r2SCAN predicts that the rhombohedral RhNiCu₂ (112̄0) surface [R3̄m] (7.7 Å thin film) has a work function of 4.39 eV. r²SCAN+SOC predicts that an isolated sheet of AgP₂F₁₂ has a work function of 9.83 eV. rVV10 predicts that an isolated sheet of monoclinic ordered PtSe₁.₄Te₀.₆ [Cm] (N = 2 layers) (remark: doubtful) has a work function of 5.18 eV. r2SCAN gives the orthorhombic Ti₅Pd (100) surface [Cmmm] (8.7 Å thin film) a work function of 4.23 eV. r2SCAN predicts that the hexagonal ThNiAl (101̄0) surface [P6̄2m] (18.0 Å thin film) has a work function of 2.91 eV. PBEsol predicts that the monoclinic Sc₃Hf₂ZrN₆ (010) surface [C2/m] (4.8 Å thin film) has a work function of 2.92 eV. MS0 predicts that a neutral vacant Se site in a sheet of Ta₅Se₂ (simulation box of 28 atoms) (remark: doubtful) has a work function of 3.85 eV. LDA gives the orthorhombic Cr₂B (010) surface (7.3 Å thin film) a work function of 3.90 eV. As measured, Cr2B (Fddd) has a work function of 2.46 eV (extrapolated to 0 K from linear high-temperature dependence). PBEsol gives the rhombohedral NbAu₂Ag (112̄0) surface [R3m] (8.7 Å thin film) a work function of 4.55 eV. PBEsol predicts that the rhombohedral MgLaAu₄Zn₂ (101̄0) surface [R3̄m] (6.4 Å thin film) has a work function of 3.86 eV. LDA predicts that an isolated sheet of monoclinic HfTaTi₂Se₈ [Cm] (layer number N = 1) has a work function of 5.34 eV. HSE06 gives an I-for-Te substitution (site 3 of 6) in a sheet of SnSb₃Te₆ (1 out of 12) (remark: doubtful) a work function of 5.06 eV. r²SCAN+SOC predicts that the tetragonal BaPdInSn₂ (100) surface [I4mm] (4.8 Å thin film) has a work function of 3.60 eV. optB88-vdW gives the monoclinic Y₅HfN₆ (010) surface [C2/m] (5.1 Å thin film) a work function of 2.67 eV. r2SCAN gives the hexagonal Ca₂RhIn₃ (101̄0) surface [P6₃/mmc] (15.3 Å thin film) a work function of 3.21 eV. r2SCAN gives the (010) surface of CaIrO4 [P21/c] (10.3 Å film) (remark: doubtful) a work function of 5.20 eV.